Formula	Symmetry	Theory	Result
monoclinic C6H7BrO4	P2_1	r²SCAN+rVV10	average Bader charge of C 0.72 e; average Bader charge of H 0.07 e; average Bader charge of O -1.17 e; average Bader charge of Br -0.14 e
Ba3ZrTa4O15	P4/mbm	DFT-r2SCAN	average Bader charge of Ba 1.63 e; average Bader charge of Zr 2.70 e; average Bader charge of Ta 3.04 e; average Bader charge of O -1.32 e
triclinic C12H23PSe	P-1	r²SCAN+rVV10	average Bader charge of C -0.14 e; average Bader charge of H 0.01 e; average Bader charge of P 2.01 e; average Bader charge of Se -0.58 e
SrAu3Al2	Cmcm	DFT-r2SCAN	average Bader charge of Sr 1.47 e; average Bader charge of Au -1.72 e; average Bader charge of Al 1.84 e
orthorhombic Na3TaSe2S2	Fmm2	r²SCAN+rVV10	average Bader charge of Na 0.87 e; average Bader charge of Ta 1.98 e; average Bader charge of Se -1.16 e; average Bader charge of S -1.13 e
spinel Co3Se4	Fd-3m	DFT-r2SCAN	average Bader charge of Co 0.63 e; average Bader charge of Se -0.47 e
Fe2B	Fddd	DFT-r2SCAN	average Bader charge of Fe 0.35 e; average Bader charge of B -0.70 e
rhombohedral NpTeO6	R-3	DFT-r2SCAN	average Bader charge of Np 2.96 e; average Bader charge of Te 3.52 e; average Bader charge of O -1.08 e
monoclinic C2H9N4O4P	Cc	r²SCAN+rVV10	average Bader charge of C 1.94 e; average Bader charge of H 0.41 e; average Bader charge of P 3.66 e; average Bader charge of O -1.46 e; average Bader charge of N -1.34 e
PdAl6	Cmcm	DFT-r2SCAN	average Bader charge of Pd -3.54 e; average Bader charge of Al 0.59 e
tetragonal LaScRh	P4/nmm	DFT-r2SCAN	average Bader charge of La 1.01 e; average Bader charge of Sc 1.39 e; average Bader charge of Rh -2.41 e
ZrTa4Mn5	P4/mmm	DFT-r2SCAN	average Bader charge of Zr 1.16 e; average Bader charge of Ta 0.72 e; average Bader charge of Mn -0.81 e
orthorhombic PdAu2Zn4	Cmmm	DFT-r2SCAN	average Bader charge of Pd -0.52 e; average Bader charge of Au -0.76 e; average Bader charge of Zn 0.51 e
Ni2PdPt2	C2/m	DFT-r2SCAN	average Bader charge of Ni 0.40 e; average Bader charge of Pd -0.04 e; average Bader charge of Pt -0.38 e
monoclinic AgIrF5	C2/c	DFT-r2SCAN	average Bader charge of Ag 0.90 e; average Bader charge of Ir 2.15 e; average Bader charge of F -0.61 e
Cs3Np2Cl9	R-3c	r²SCAN+U	average Bader charge of Cs 0.90 e; average Bader charge of Np 2.07 e; average Bader charge of Cl -0.76 e
monoclinic Ag2VO(P2O7)	P2_1/c	r²SCAN+U	average Bader charge of Ag 0.76 e; average Bader charge of V 2.22 e; average Bader charge of P 3.87 e; average Bader charge of O -1.44 e
monoclinic Ca2Mg3Au2Al	Cm	DFT-r2SCAN	average Bader charge of Ca 1.35 e; average Bader charge of Mg 1.10 e; average Bader charge of Au -3.16 e; average Bader charge of Al 0.33 e
monoclinic Y6SnTe3S2	C2/m	r²SCAN+rVV10	average Bader charge of Y 1.67 e; average Bader charge of Sn -2.11 e; average Bader charge of Te -1.46 e; average Bader charge of S -1.77 e
hexagonal HfMnNi6	P6_3/mmc	DFT-r2SCAN	average Bader charge of Hf 1.57 e; average Bader charge of Mn 0.75 e; average Bader charge of Ni -0.39 e
triclinic C16H15NO3	P-1	r²SCAN+rVV10	average Bader charge of C 0.22 e; average Bader charge of H 0.05 e; average Bader charge of O -1.11 e; average Bader charge of N -1.04 e
La6NiIr2	P21/c	DFT-r2SCAN	average Bader charge of La 0.96 e; average Bader charge of Ni -1.46 e; average Bader charge of Ir -2.16 e
monoclinic In3Bi2	C2/c	r²SCAN+rVV10	average Bader charge of In 0.22 e; average Bader charge of Bi -0.32 e
Zr3Cu2Zn	Cmmm	DFT-r2SCAN	average Bader charge of Zr 1.21 e; average Bader charge of Cu -1.29 e; average Bader charge of Zn -1.06 e